DFT results

TiN/ZnS(110) interface by r2SCAN with HSE06 band edges (remark: this method failed a lab check: a barrier's change between two contacts on one III–V crystal; this method failed a lab check: a barrier's change between two nitrides or other such compounds on Si or Ge) -> φ_Bn 1.24 eV, φ_Bp 2.11 eV
Ti6AuIn (Pm-3, cubic) by r2SCAN meta-GGA -> site magnetic moment (max.) 0.46 μB, J_s 0.00 T, Fermi-level spin polarization magnitude 0.00 %, FM stabilisation energy against the most favourable competing order -10 meV per magnetic atom
BiCuS2(001) [Pnma] on GeSe(100) [Pnma] by r2SCAN+rVV10 -> work per unit area to separate the interface into two free surfaces 0.413 J m⁻², shortest film–substrate distance 2.45 Å, interface dipole barrier 0.297 eV
amorphous SiO2/HfO2 with an oxide layer of 75% Ta and 25% Al by r2SCAN meta-GGA (remark: a learned potential made the glass) -> added thickness 2.98 Å, formation energy per cation from the crystalline oxide 0.261 eV
NbRh3(100) [Pm-3m] on GeTe(11-20) [R3m] by r2SCAN+rVV10 -> shortest film–substrate distance 2.35 Å, interface dipole barrier -0.0653 eV
β-Ga2O3/β-Al0.25In0.25Ga1.5O3 on β-Ga2O3(001) by a dielectric-dependent hybrid+SOC (remark: this method failed a lab check: barrier for holes) -> ΔE_v (first layer relative to the second layer) -0.00674 eV
ThPa3Hf2Si2N4 (I-4m2, tetragonal) by r2SCAN meta-GGA -> total magnetic moment per atom 0.00 μ_B/atom
Ta2Ni3Be (P63/mmc, hexagonal) by r2SCAN meta-GGA -> heat of formation -0.29 eV atom⁻¹